DFT results

DFT-PBEsol run on HfZrB [P21/m, #11], ordering with P21/m symmetry, 64% of pairs unlike finished: density of states within about 0.4 eV of the Fermi level = 0.626 states/eV per atom, energy relative to the P2/m order = 1.298 meV/atom
DFT-PBEsol run on HfV2C2 [R-3m, #166], uniaxial strain ∥ [11-20]: +3%, transverse dimensions constant finished: density of states within about 0.2 eV of the Fermi level = 0.459 states/eV per atom, energy relative to the unstrained cell = 12.61 meV/atom, uniaxial stress, positive in tension = 11.63 GPa
DFT (LDA) run on SrBr2 [R-3m] finished: hole mass (harmonic mean over directions) = 0.882 m_e
DFT-r2SCAN run on SrAg2GeS2Se2 [P1, #1], (010)-plane biaxial strain: -1% finished: lattice constant a = 6.867 Å, lattice constant b = 7.230 Å, lattice constant c = 7.769 Å, density = 5.150 g/cm³, mean distance to the nearest neighbour = 2.438 Å, shortest distance from S to its first shell of neighbours = 2.220 Å
PET-MAD-S 1.6 (machine-learned potential) run on ordered In0.8Ga0.2P0.6As0.4 [Cm, #8] finished: shear modulus (Hill average) = 31.04 GPa, Young's modulus (Hill average) = 79.85 GPa, Poisson's ratio (Hill average) = 0.286, Vickers hardness (empirical estimate) = 4.687 GPa, longitudinal speed of sound in a polycrystal = 4.553 km/s, transverse speed of sound in a polycrystal = 2.492 km/s
rVV10 run on C16H4Br4N4 [P-1, #2], (100)-plane biaxial strain: +3.6% (remark: doubtful) finished: hole mass (harmonic mean over directions) = 1.743 m_e
SevenNet-0 (machine-learned potential) run on Ag4Zn2TiGeTe8 [C2, #5] (remark: without LO-TO splitting) finished: top optical phonon = 225 cm-1
MVS run on Ag9Cu [P4/m, #83] finished: calculated band gap = 0.0 eV